According to r²SCAN, tetragonal Pt5S4Se (#84) has a K0 of 138 GPa.
According to r²SCAN+rVV10, trigonal PtS6Si2 (#162) has a K0 of 46 GPa.
At the GGA-PBEsol level, monoclinic NO2Ti2 (#12) shows a K0 of 210 GPa.
At the r²SCAN+rVV10 level, tetragonal Hg3Se8Zn5 (#81) shows a K0 of 62 GPa.